Calculated properties

We ran LDA on Sr2FeOsO6 (P4/mmm, No. 123) (P4/mmm ordered phase, 33% dissimilar pairs) (remark: doubtful: it includes the strain energy of another functional's geometry) and found that its energy relative to the Fm-3m ordering is -19.75 meV per atom.

When BaCaTi2O6 (P4/mmm, No. 123) (P4/mmm ordered phase, 33% dissimilar pairs) is calculated with PBE (remark: doubtful: it includes the strain energy of another functional's geometry), the energy relative to the Fm-3m ordering is -17.04 meV per atom.

We ran AM05 on Ba2ScSbO6 (P4/mmm) (P4/mmm order with 67% unlike pairs) (remark: doubtful: it includes the strain energy of another functional's geometry) and found that its energy relative to the Fm-3m ordering is 36.79 meV per atom.

We ran PBEsol on Cs2LiInBr6 (P4/mmm, No. 123) (P4/mmm ordered phase, 33% dissimilar pairs) and found that its energy relative to the Fm-3m ordering is 54.25 meV per atom.

When Cs2LiLaCl6 (P4/mmm, No. 123) (P4/mmm ordered phase, 67% dissimilar pairs) is calculated with PBEsol (remark: doubtful: it includes the strain energy of another functional's geometry), the energy relative to the Fm-3m ordering is 55.45 meV per atom.

When Pb2TiSnO6 (P4/mmm, No. 123) (P4/mmm ordered phase, 33% dissimilar pairs) is calculated with LAK (remark: doubtful: it includes the strain energy of another functional's geometry), the energy relative to the Fm-3m ordering is 7.583 meV per atom.

We ran PBE0 on BaSrTi2O6 (P4/mmm, No. 123) (P4/mmm ordered phase, 33% dissimilar pairs) (remark: doubtful: it includes the strain energy of another functional's geometry) and found that its energy relative to the Fm-3m ordering is -7.235 meV per atom.

We ran PET-OMAD-S (machine-learned potential) on Ca2TiSiO6 (P4/mmm, No. 123) (P4/mmm ordered phase, 67% dissimilar pairs) and found that its energy relative to the Fm-3m ordering is 27.11 meV per atom.

When BaPbNb2O6 (P4/mmm, No. 123) (P4/mmm ordered phase, 33% dissimilar pairs) is calculated with LDA (remark: doubtful: it includes the strain energy of another functional's geometry), the energy relative to the Fm-3m ordering is 4.086 meV per atom.

We ran PBE on Ba2ZrSnO6 (P4/mmm) (P4/mmm order with 33% unlike pairs) and found that its energy relative to the Fm-3m ordering is 15.89 meV per atom.

We ran PBE0 on WMoO6 (P4/mmm) (P4/mmm order with 33% unlike pairs) (remark: doubtful: it includes the strain energy of another functional's geometry) and found that its energy relative to the Fm-3m ordering is 0.041 meV per atom.

When Sr2ZrTiO6 (P4/mmm) (P4/mmm order with 67% unlike pairs) is calculated with PBE (remark: doubtful: it includes the strain energy of another functional's geometry), the energy relative to the Fm-3m ordering is 14.22 meV per atom.

When Cs2HgSe (P4/mmm) (P4/mmm order with 33% unlike pairs) is calculated with MACE-MPA-0 (machine-learned potential), the energy relative to the Fm-3m ordering is 74.10 meV per atom.

When Li2AgBi (Pm-3m, No. 221) is calculated with vdW-DF-C09 (remark: doubtful: it includes the strain energy of another functional's geometry), the energy relative to the Fm-3m ordering is 68.23 meV per atom.

We ran PET-OMat-S+D3(BJ) (machine-learned potential) on Rb2ScAgBr6 (P4/mmm, No. 123) (P4/mmm ordered phase, 67% dissimilar pairs) and found that its energy relative to the Fm-3m ordering is 18.92 meV per atom.